DFT results

formula & symmetry & method & remark & result \\
\hline
HfZnPN & R-3m & r²SCAN with spin–orbit coupling & The undoped crystal's own electrons and holes change the coefficient by 10 μV/K or more up to 10¹⁹ per cm³ at 600 K and up to 10²⁰ at 900 K, and the second set's often at heavier doping and lower temperature too. Those values hang on the gap, and on giving electrons and holes the same relaxation time. r2SCAN usually makes a gap too narrow. HSE06 gives these bands a gap of 0.78 eV & undoped conductivity over relaxation time (300 K) 0.0031 ×10¹⁸ per Ω m s; undoped conductivity over relaxation time (600 K) 0.27 ×10¹⁸ per Ω m s; undoped conductivity over relaxation time (900 K) 1.5 ×10¹⁸ per Ω m s \\
γ-PdCl2 & P21/c & r²SCAN with spin–orbit coupling & The undoped crystal's own electrons and holes change the coefficient by 10 μV/K or more up to 10¹⁸ per cm³ at 600 K and up to 10¹⁹ at 900 K, and the second set's often at heavier doping and lower temperature too. Those values, of which some even have their sign reversed, hang on the gap, and on giving electrons and holes the same relaxation time. r2SCAN usually makes a gap too narrow. HSE06 gives these bands a gap of 2.08 eV & undoped conductivity over relaxation time (600 K) 0.0038 ×10¹⁸ per Ω m s; undoped conductivity over relaxation time (900 K) 0.092 ×10¹⁸ per Ω m s \\
CuY$_{3}$O$_{6}$ & P$\bar{1}$, No. 2 & r²SCAN with spin–orbit coupling & The undoped crystal's own electrons and holes change the coefficient by 10 μV/K or more up to 10¹⁸ per cm³ at 900 K, and the second set's often at heavier doping and lower temperature too. Those values hang on the gap, and on giving electrons and holes the same relaxation time. r2SCAN usually makes a gap too narrow. HSE06 gives these bands a gap of 2.26 eV & undoped conductivity over relaxation time (600 K) 0.00028 ×10¹⁸ per Ω m s; undoped conductivity over relaxation time (900 K) 0.016 ×10¹⁸ per Ω m s \\
GaSbS$_{3}$ & Pnma, No. 62 & r²SCAN with spin–orbit coupling & - & undoped conductivity over relaxation time (900 K) 0.00039 ×10¹⁸ per Ω m s \\